{"formula": "SrReO2N", "sg": "Pmma, orthorhombic", "xc": "DFT-r2SCAN", "Sr 4d PDOS at E_F (states/eV/Sr atom)": 0.036, "Re 5d PDOS at E_F (states/eV/Re atom)": 0.78, "O 2p PDOS at E_F (states/eV/O atom)": 0.14, "N 2p PDOS at E_F (states/eV/N atom)": 0.080}